According to r2SCAN+rVV10, the perovskite phase of BaZrO3 (I4/mcm phase, (001) film, biaxial strain of -3%, a ≤ b in pseudocubic notation) (remark: not checked against measurements) has a length of lattice vector a of 4.068 angstrom, a lattice parameter b of 4.068 angstrom, a cell length c of 4.283 angstrom, a V/f.u. of 70.88 Å^3 and an average M–X–M angle between connected octahedra of 168.8 °.
At the HSE06 on r2SCAN geometries level, an O atom (bonded to 3 Ga; 3.90 Å from the defect) at interstitial H (charge +1; as a hydroxyl; nearest metals Ga at 2.5 Å, Zn at 2.6 Å, Ga at 2.8 Å, Ga at 3.4 Å and Zn at 3.5 Å) in amorphous oxide of Ga and Zn in the atomic ratio 5:1 (remark: such values missed their lab check; a learned potential made the glass; includes a lasting rearrangement of the glass) shows a C_Q (e²qQ/h) of ¹⁷O of 6.05 MHz.
At the r2SCAN ΔSCF level, a Ge_Si-V_N pair in beta-silicon nitride in #176 (charge -1, on the N site with 3 Si at 1.73 to 1.74 Å, atom: Ge with 3 N at 1.86 to 1.92 Å, part of the defect) (remark: such values missed their lab check) shows a Ge 2p binding energy minus that of germanium substituting for silicon in charge state 0 of -2.05 eV, an initial-state Ge 2p binding-energy shift with respect to the Ge_Si defect with charge 0 of -1.69 eV and a final-state screening term in ΔEB(Ge 2p) relative to Ge_Si(q = 0) of -0.36 eV.
According to r2SCAN + transition-state theory with r2SCAN vibrations, the Pd adatom on a Fe2P-type Pd2Si(10-10) surface terminated by both Pd and Si atoms (unreconstructed surface, lowest-energy termination) (remark: this method missed its lab check on pure metals' adatoms; the vibrations may not be converged with the k-points; the crystal distorts easily, so it may depend on the cell; may be far off, as the crystal is nearly unstable) has a log10 of the defect diffusivity along [001] in cm²/s at 300 °C of -9.5, a log10 of the surface mass-transport diffusivity δD (cm³/s) at 100 °C along [001], stoichiometric crystal of -24.2, a log10 of the surface mass-transport diffusivity δD (cm³/s) at 300 °C along [001], stoichiometric crystal of -19.8 and a log10 of the surface mass-transport diffusivity δD (cm³/s) at 400 °C along [001], stoichiometric crystal of -18.6.